First-principles data

| Formula | Space group | Case | Method | Remark | Result |
|---|---|---|---|---|---|
| Pt₂Ni₂GeSi₃ | P4mm, No. 99 | Ga on the Si site (GaSi) (next to 4 Ge, 5 Ni and 1 Pt), -2% biaxial strain in the (001) plane, 1/12 doping | DFT-PBE | - | near-Fermi-level density of states (DOS, window half-width ≈ 0.4 eV) 0.254 states/eV per atom |
| CsRbI₂ | - | slab cut parallel to the (112̄0) plane, ~11 Å slab cut parallel to the {110} planes of the cubic parent structure | DFT-PBE | - | unit-cell edge length a 9.383 Å; lattice constant b 9.404 Å; mean NN distance 3.678 Å; separation of the outermost nuclei along the surface normal 8.086 Å |
| cubic tungstia | - | neutral H interstitial (Hᵢ), W-rich limit, 32-atom supercell | DFT-PBE | - | energy of formation 2.47 eV |
| Hf₂Zr₂S₅Se₃ | Cm, No. 8 | nanosheet, 1L | DFT (LDA) | - | electron effective mass 0.34 mₑ |
| HfSiC₂ | P3m1, No. 156 | N on the C site (NC) (next to 1 Hf and 3 Si), 1 out of 18 | DFT (r2SCAN) | doubtful | substitution energy E_sub -0.60 eV |
| Al₇P₃As₂Sb₂ | R3m, No. 160 | neutral vacant Sb site (VSb) (site 1 of 2), 56-site supercell | DFT (r2SCAN) | doubtful | cell spin magnetic moment 1 μB |
| TiNb₂Al₈ | C2/m, No. 12 | - | r2SCAN+rVV10 | doubtful: it includes the strain energy of another functional's geometry | ΔEf -0.38 eV per atom |
| Ga₄Al₃As₇ | P1, No. 1 | Si on the As site (SiAs) (site 6 of 7), 1 out of 14 | PET-OMat-S (machine-learned potential) | - | substitution energy E_sub 1.56 eV |